GaIn3O6 in Ia-3
functional: DFT (r2SCAN)
bulk modulus: 177 GPa

CoRuTe6W in P21
functional: r2SCAN+rVV10
volume: 24.1 Å³ per atom

InNTi2 in P63/mmc
functional: hybrid DFT (HSE06)
calculated band gap: 0.00 eV
experiment: band gap = 0 eV (Cr2AlC type, a metal, no gap)

As4Hf3La in Pmmn
functional: r2SCAN+rVV10
density: 9.33 g/cm³
energy above competing phases: 75 meV/atom
cohesive energy: 5.83 eV/atom
states at Fermi level: 0.37 per eV per atom

In3Mo4N8 in P63/mmc
functional: DFT (r2SCAN)
density: 7.92 g/cm³
cohesive energy: 4.84 eV/atom
states at Fermi level: 0.152 per eV per atom

Mg5O6Ti in P-3m1
functional: DFT (r2SCAN)
calculated band gap: 0.00 eV

CdMn3O8Ti2 in C2221
functional: r2SCAN+U
largest atomic moment: 4.18 μB
magnetisation: 0.00 T
lead of parallel spins over the best other order: -29 meV per magnetic atom

Ag3Mg3Sc4 in P4/nmm
functional: DFT (r2SCAN)
volume: 20.9 Å³ per atom

MnRh3Sb4 in P2/m
functional: r2SCAN+rVV10
magnetic moment: 0.00 μB per atom

InN2Sc2 in P-3m1
functional: DFT (r2SCAN)
formation energy: -1.27 eV per atom

HfZr4C4 in Cm
functional: DFT (r2SCAN)
density: 7.56 g/cm³
energy above competing phases: 4 meV/atom
cohesive energy: 7.59 eV/atom
states at Fermi level: 0.32 per eV per atom

Cu2ZnMn(AsO4)2 in C2/m
functional: DFT (r2SCAN)
bulk modulus: 130 GPa

Zn2GaMoO5 in P3m1
functional: r2SCAN+U
density: 6.04 g/cm³
energy above competing phases: 23 meV/atom

AgCoGe2Sn in P3121
functional: DFT (r2SCAN)
volume: 17.7 Å³ per atom

aluminium phosphate in C2/m
functional: DFT (r2SCAN)
magnetic moment: 0.00 μB per atom

CuGa3O5 in C2/m
functional: DFT (r2SCAN)
volume: 10.8 Å³ per atom

Cu2Fe2Mg2P4Sr in I4mm
functional: DFT-PBEsol
density: 4.93 g/cm³
energy above competing phases: 72 meV/atom
states at Fermi level: 0.32 per eV per atom

YBiIn2O6 in Pmn21
functional: r2SCAN+rVV10
volume: 13.2 Å³ per atom

Li2CuAs in F-43m
functional: DFT (r2SCAN)
volume: 13.1 Å³ per atom

MgPt7 in Fm-3m
functional: DFT (r2SCAN)
bulk modulus: 242 GPa

LiSm2YTe5 in C2/m
functional: DFT (r2SCAN)
volume: 33.5 Å³ per atom

AuIrO4 in C2/m
functional: r2SCAN+rVV10
formation energy: -0.50 eV per atom

Mn6NbW in P4/nmm
functional: DFT (r2SCAN)
volume: 15.5 Å³ per atom

L10 NiPt in P4/mmm, (101) surface
functional: DFT (r2SCAN)
surface energy: 1.77 J/m²

C6Ga2N10 in Cmcm
functional: r2SCAN+rVV10
magnetic moment: 0.00 μB per atom

Al4C4Si in P63mc
functional: the RPA on formation and cohesion (on r2SCAN's orbitals)
formation energy by the RPA: -0.16 eV per atom
cohesive energy by the RPA: 5.25 eV per atom

Ba4FMn2O10SbSc (101) in I41md
functional: DFT (r2SCAN)
remark: may be polar
surface energy: 0.99 J/m²

GeSiSe4 in C2/m
functional: r2SCAN+rVV10
calculated least direct gap: 1.95 eV

AsF8Sc in P21/c
functional: r2SCAN+rVV10
formation energy: -3.06 eV per atom

Cu2Se3 in Pnnm
functional: r2SCAN+rVV10
density: 6.05 g/cm³
energy above competing phases: 78 meV/atom
cohesive energy: 3.36 eV/atom
states at Fermi level: 0.45 per eV per atom

AgScSe5Zn3 in P3m1
functional: r2SCAN+rVV10
magnetic moment: 0.00 μB per atom

Al4FeNaO8 in P2/m
functional: r2SCAN+U
density: 3.83 g/cm³
energy above competing phases: 42 meV/atom